{"compound": "SnS (110) surface", "space_group": "Pnma", "system": "7.5 Å thick film", "experimental value": "SnS (Pnma): ionisation energy = 4.71 eV (single crystal, 300 K, XPS)", "method": "LDA", "ionization energy [eV]": 5.37}
{"compound": "NbAs (100) surface", "space_group": "I4_1md", "system": "6.9 Å thick film", "method": "PBE", "workfunction [eV]": 4.56}
{"compound": "rooseveltite (BiAsO4)", "system": "neutral O vacancy (site 3 of 4), 24-atom cell, chemical potentials of the pure elements", "method": "SevenNet-l3i5 (machine-learned potential)", "E_form [eV]": 1.41}
{"compound": "KNa2AsO4 (100) surface", "space_group": "I-42m", "system": "5.7 Å thick film", "method": "SevenNet-l3i5 (machine-learned potential)", "specific surface energy [J m⁻²]": 0.42}
{"compound": "In2GaAlSb4", "space_group": "P3m1", "method": "PBE", "cell length a [Å]": 4.536, "c [Å]": 14.94}
{"compound": "Mg4SnPbO8", "space_group": "F-43m", "method": "PBE", "remark": "doubtful", "static εr": 11.7}
{"compound": "InGa2Al3N6", "space_group": "P3m1", "system": "neutral In-on-Al antisite (site 1 of 3), 36-atom cell", "method": "PBEsol", "avg. 1NN radial relaxation around the defect (+ outward, − inward) [Å]": 0.202, "maximum host-atom displacement [Å]": 0.207}
{"compound": "MgZnAsCl", "space_group": "P3m1", "system": "2D form, 1L", "method": "PBE+D3(BJ)", "remark": "doubtful", "workfunction [eV]": 3.05}
{"compound": "ordered BiSbSe1.5Te1.5", "space_group": "Cm", "system": "2D form, 2L", "method": "HSE06@PBE", "calculated energy gap [eV]": 0.63}
{"compound": "PbTiO3", "space_group": "Cmm2", "system": "In incorporated on the Ti sublattice, 25% In-doped, under -0.5% (110) epitaxial strain", "method": "PBEsol", "cell length a [Å]": 5.453, "lattice constant b [Å]": 5.584, "c [Å]": 4.172, "⟨d⟩ from the doped site to its 5 NNs [Å]": 2.107, "atomic volume change ΔΩ/Ω0 [%]": 1.618}
{"compound": "Mn3Sn", "space_group": "P63/mmc", "system": "(0001) surface, 6.4 Å film", "method": "PBE", "density of states N(E) averaged over approximately EF ± 0.2 eV [states/eV per atom]": 1.202, "spin polarization around the Fermi energy [%]": -11.35, "highest spin moment of any atom [μ_B]": 2.349}
{"compound": "GeS2", "space_group": "P42/nmc", "system": "sheet, 3 layers", "method": "PBEsol+D3", "EA [eV]": 4.50}
{"compound": "double perovskite NaBa2ReO6", "method": "HSE06@PBE", "calculated energy gap [eV]": 3.53}
{"compound": "ordered Sn0.5Ge0.5 (10-10) surface", "space_group": "P6_3mc", "system": "7.4-Å-thick slab passivated with hydrogen", "method": "LDA", "ionization energy [eV]": 4.61}
{"compound": "AgCu2", "space_group": "P-3m1", "system": "(10-10) surface, 4.7 Å film", "method": "r2SCAN", "workfunction [eV]": 4.49}
{"compound": "Au3Cd2", "space_group": "C2/m", "method": "SevenNet-0 (machine-learned potential)", "remark": "without LO-TO splitting", "highest optical phonon frequency at Γ [cm-1]": 120}
{"compound": "NbWC2", "space_group": "P-6m2", "system": "neutral Nb vacancy, 32-atom cell, from the pure elements", "method": "PBEsol", "E_form [eV]": 4.42}
{"compound": "HfSn2GeO8", "space_group": "Imm2", "system": "Bi incorporated on the Sn sublattice (site 2 of 2), Bi doping level: 16.7%", "method": "PBE", "cell length a [Å]": 6.772, "lattice constant b [Å]": 6.760, "c [Å]": 6.387, "⟨d⟩ from the doped site to its 6 NNs [Å]": 2.216, "atomic volume change ΔΩ/Ω0 [%]": 2.053}
{"compound": "K2Na2H4SeS3", "space_group": "Cm", "method": "r2SCAN", "electron effective mass m* [m0]": 0.37}
{"compound": "HfZrTiN3", "space_group": "P3m1", "system": "Mo substituting for Hf, 1 in 4", "method": "PBEsol", "density of states N(E) averaged over approximately EF ± 0.4 eV [states/eV per atom]": 0.366}
{"compound": "MoN", "space_group": "P63/mmc", "system": "W substituting for Mo (site 1 of 2), 1 in 16", "method": "PBE", "cell length a [Å]": 2.862, "c [Å]": 11.41, "⟨d⟩ from the doped site to its 6 NNs [Å]": 2.135, "atomic volume change ΔΩ/Ω0 [%]": 0.153}
{"compound": "Pd3PtTe4 (10-10) surface", "space_group": "P-3m1", "system": "10.8 Å thick film", "method": "PBEsol", "remark": "doubtful", "density of states N(E) averaged over approximately EF ± 0.2 eV [states/eV per atom]": 0.501}
{"compound": "InGaTe2", "system": "Cd substituting for Ga in a sheet, 1 in 9", "method": "MACE-MPA-0 (machine-learned potential)", "substitution energy [eV]": 0.33}
{"compound": "LiSbSe2 (010) surface", "space_group": "Cm", "system": "5.6 Å thick film", "method": "PBE", "remark": "doubtful: it includes the strain energy of another functional's geometry", "specific surface energy [J m⁻²]": 0.11}